Calculated properties

At the DD-PBE0 on HSE06 geometries level, Cd on Ga's site next to In on Ga's site in wurtzite GaN [P63mc] (charge +1, spin 1, about C1 symmetry, nucleus: Ga with 4 N at 1.94 Å, 3.9 Å from the atom with the most spin) shows a ⁶⁹Ga quadrupole coupling constant of 8.35 MHz and an atomic spin population (Voronoi partitioning) of -0.003 electrons.